Q: What does HSE06 give for regular aluminum-oxygen bond near the interface of amorphous Al₂O₃ on amorphous InGaZnO₄ (0.1 Å into the amorphous InGaZnO4 from interface 1, total charge 0, reaction: Al-O + H2 → Al-H + H-O) (remark: one path at one site in one model; the bonds that change differ from those named; not checked against measurements)?
A: The relative energy of the initial state (zero: separated neutral site and H₂ gas molecule) is 0.60 eV and the E_FS − E(site⁰) − E(H₂, gas) is 2.19 eV.

Q: What does HSE06 give for W at the Li position in ferroelectric lithium metatantalate (remark: an unsure finite-size correction)?
A: The emission bandwidth at 300 K for hole capture by a center of charge +4 is 0.77 eV.

Task: estimate the scalar-relativistic MP2 result for the Ca + Cr system (two neutral atoms in free space) (collision: head-on, energy: CM frame, electronic state: lowest found) (remark: not checked against measurements; far from CCSD(T), as second order isn't enough).
Answer: internuclear separation at closest approach for E = 3 eV 1.906 Å and internuclear separation at closest approach for E = 10 eV 1.441 Å

Task: estimate the PBE0-D3(BJ) result for the gas-phase reaction HfF2Cl2 → HfF2Cl + Cl (remark: not checked against measurements).
Answer: ΔH_diss(298 K) of the bond 502.2 kJ mol⁻¹ and ΔS_rxn at 298 K and 1 bar 138 J/(mol K)

Q: What does B3LYP-D4/C-PCM with no outer waters give for the C₃H₃N₂⁻ anion in water (singlet; ligand, in any protonation state: imidazole)?
A: The maximum harmonic vibrational wavenumber is 3208 cm^-1.

Task: estimate the B3LYP-D4/C-PCM result for the aqueous cleavage of the Sn-O bond of Sn(OH)3-OIn(OH)2(H2O) (a cluster model of an oxide of In, Ga, Zn or Sn, such as IGZO or ITO) by HF2⁻ (microsolvated by 3 extra waters, 1 mol/L etchant, metal binds the entering ligand first) (remark: this method missed its lab check; the metal has fewer neighbors than in many solids, so may react far more easily than its film; the metal may hold too few waters; ωB97M-V's barriers on metals are below measured ones; forms with a further bridge, which can be much lower, were left out).
Answer: ΔG(lower → upper point) at T = 25 °C using the barrier-determining pair from ωB97M-V 53.8 kJ mol⁻¹

Task: estimate the HSE06-D3//r2SCAN+rVV10 result for AlMe2Cl adsorbed on a free monolayer of h-BN (adsorbed without dissociation, 0.74/nm²) (remark: not checked against measurements).
Answer: E_ad with ½ E([AlMe2Cl]2) as the gas-phase reference 0.09 eV

Task: estimate the r2SCAN result for an O atom (bonded to 3 In and 1 Zn; 3.67 Å from the defect) at interstitial H (charge +1; as a hydroxyl; nearest metals Ga at 2.4 Å, In at 2.7 Å, Ga at 2.8 Å, In at 2.8 Å and In at 2.8 Å) in amorphous phase of In-Ga-Zn-O with 4:2:3 cation stoichiometry (remark: not checked against measurements; a learned potential made the glass; without the cell's charged background, about 0.2 eV higher per unit of positive charge; with the core hole its sign may differ).
Answer: O 1s binding energy shift in the initial-state approximation, relative to the O mean in the pristine film -0.01 eV and initial-state chemical shift of the O 1s XPS binding energy from the same atom's defect-free value 0.05 eV

Task: estimate the r2SCAN+rVV10 result for the reaction SiH3CH3(g) → SiH3* + CH3* (dissociative adsorption; SiH3 goes to the Ge atom and CH3 to the Si atom) at the two atoms of one dimer (bare Si and bare Ge) on otherwise hydrogen-terminated Si(001) 2x1 surface (surface cell area 2.36 nm²).
Answer: R(Si-Ge) in the transition-state geometry, new bond 3.12 Å, R(C-Si) in the transition-state geometry, new bond 2.14 Å, TS bond length of the Si–C bond that is cleaved 2.23 Å and lower bound on the imaginary frequency of the transition state 291 cm^-1

Task: estimate the r2SCAN+rVV10 result for single Re atom on freestanding 1H-MoS₂ monolayer with two adjacent S vacancies in the top S layer (adsorbed state for incidence from below).
Answer: Bader effective charge of Re, positive for electron loss 0.71 e, atomic moment of rhenium by Hirshfeld analysis 1.00 μ_B, net magnetic moment (spin) 1 μ_B, shortest rhenium–sulfur distance 2.21 Å and shortest rhenium–molybdenum distance 2.97 Å

Task: estimate the ωB97M-V//ωB97X-D3(BJ) result for the electron-induced fragmentation of gas-phase BCl into Cl⁺, a neutral boron atom and 2 outgoing electrons (remark: not checked against measurements).
Answer: minimum energy thermochemically required for the reaction at 0 K 18.33 eV

Q: What does HSE06 on r2SCAN geometries give for an O atom (bonded to 1 In, 1 Ga and 2 Zn at 1.84 to 2.29 Å) in amorphous InGaZnO4 (defect-free, quenched sample 7) (remark: such values missed their lab check; a learned potential made the glass)?
A: The oxygen-17 quadrupolar coupling C_Q is -2.78 MHz.

Task: estimate the transition-state theory on optB88-vdW//r2SCAN+rVV10 result for the reaction [C2H3O2]* + MoO2Br2 → Br* + [C2H3O2]MoO2Br at a full inhibitor layer of acetic acid (bound by AcOH + OH* → C2H3O2* + H2O; 3.4 per nm²) on amorphous SiO₂ with 4.1 OH/nm² (10 Pa gas pressure, 1.45 nm² cell) (remark: not checked against measurements; a higher saddle may lie on the way; an unconfirmed saddle; one patch of a glass that a learned potential made; the by-product is still bonded; the slab has a lower form; with estimated vibrations).
Answer: common logarithm of the net per-site reaction rate in s⁻¹ at 250 °C, competition from other reactions ignored -9.4, common logarithm of the net per-site reaction rate in s⁻¹ at 400 °C, competition from other reactions ignored -7.5 and common logarithm of the net per-site reaction rate in s⁻¹ at 550 °C, competition from other reactions ignored -6.3

Task: estimate the transition-state theory on r2SCAN+rVV10 result for the ligand transfer F* + Hhfac → hfac* + HF, which hands hfac to a top In atom (originally bonded to 6 F) on InF₃ (011̄2) surface (surface unit cell of 1.17 nm²) (remark: this method missed its lab check on barriers; the products lie above the transition state).
Answer: log10 of the rate constant (s⁻¹) from the adsorbed state at 150 °C 7.5, log10 of the rate constant (s⁻¹) from the adsorbed state at 250 °C 8.6 and log10 of the rate constant (s⁻¹) from the adsorbed state at 350 °C 9.4

Q: What does r2SCAN give for a stack of SiO2 on Si(111) (model 2) (IF2) (remark: one small model of the interface; the same calculation in HSE06 missed its lab check)?
A: The valence band offset of silicon with amorphous SiO₂, as VBM of silicon minus VBM of the amorphous SiO₂ is 3.01 eV and the conduction-band discontinuity ΔE_c, amorphous SiO₂ minus Si is 2.60 eV.

Task: estimate the rev-vdW-DF2 result for Hf(N(CH3)2)3Cp(NH) adsorbed on Hf/N-terminated HfN(100).
Answer: net Bader charge of the adsorbate -1.49 e, work function change upon adsorption at one adsorbate per 1.54 nm² -0.10 eV and ω_max of the adsorbate (harmonic) 3415 cm^-1

Task: estimate the r2SCAN on PBEsol geometries result for randomly placed Al atoms on Ni sites in NiAl [Pm-3m] (2.8 per 100 lattice sites, or 6% of the Ni sites).
Answer: DOS at E_F 0.35 states/(eV atom)

Q: What does ωB97X-D3(BJ) give for the gas-phase reaction Hf(CH3O)3Cp + SiF(OH)(OSiH3)2 → Hf(OSiF(OSiH3)2)(CH3O)3 + CpH (second reactant: a molecular model of a silanol beside a fluoride; surface modeled: silica)?
A: The length of the reacting Hf–C bond in the first reactant is 2.51 Å, the Hf-C Mayer BO (reacting bond, reactant 1) is 1.56, the Hirshfeld atomic charge on hafnium in reactant 1 is 0.73 e, the length of the reacting H–O bond in the second reactant is 0.96 Å and the second-reactant Mayer bond order for the H–O bond that undergoes reaction is 0.93.

Q: What does scalar-relativistic r2SCAN give for the S + Ba system (two neutral atoms in free space) (lowest electronic state found, unrestricted calculation)?
A: The 2M_S at R = 1.3 Å is 2, the 2M_S at R = 1.4 Å is 0.00, the 2M_S at R = 1.5 Å is 0.00, the 2M_S at R = 1.6 Å is 0.00, the 2M_S at R = 1.8 Å is 0.00 and the 2M_S at R = 2 Å is 0.00.

Task: estimate the RPBE result for boron monoarsenide [F4̄3m] (tensile axis ∥ [110], all other σ_ij = 0) (remark: the same calculation in r2SCAN missed its lab check).
Answer: ideal tensile strength (ITS, first local maximum in true stress) 29.7 GPa

Task: estimate the rev-vdW-DF2 result for a SiHN(CH₃)₂ surface species on NiSi(010) with Ni and Si in the outermost layer (axis lengths b < a < c).
Answer: minimum adsorbate–surface N–Si distance 1.94 Å, minimum adsorbate–surface Si–Ni distance 2.26 Å, nearest-neighbour distance from adsorbate Si to surface Si 2.37 Å, maximum C-N bond length within the adsorbate 1.49 Å, r(N–Si) within the adsorbate 1.94 Å and r(Si–H) within the adsorbate 1.51 Å

Q: What does scalar-relativistic Hartree-Fock give for the He + B system (two neutral atoms in free space) (collision: head-on, energy: CM frame, electronic state: lowest found) (remark: not checked against measurements)?
A: The internuclear separation at closest approach for E = 1000 eV is 0.0921 Å.

Q: What does ωB97M-V/SMD//B3LYP-D4 with no outer waters give for [In(H₂O)₆]³⁺(aq) + C₃H₃NS(aq) ⇌ [In(C₃H₃NS)(H₂O)₅]³⁺(aq) + H₂O (ligand, in any protonation state: thiazole) (remark: this method missed its lab check; the method's mean absolute error on like measurements is 8.1 log units)?
A: The decadic logarithm of the complexation constant at 25 °C is 2.1 and the ΔG°_rxn(25 °C) is -11.9 kJ mol⁻¹.

Task: estimate the HSE06 result for C on O's site in a stack of amorphous SiO₂ between TiN(001) electrodes with 1.7 more O per nm² (d = 2.7 Å from the electrode's outermost plane, interface 1, 2 Si + 1 Ti coordination, 8.6×10¹³ cm^-2) (remark: one site in one model; the defect moves or rebonds away from this site; includes another atom's leaving its site).
Answer: number of electrons donated to the metal gate by the defect, Bader partitioning -1.01 and carbon Bader charge -2.80 e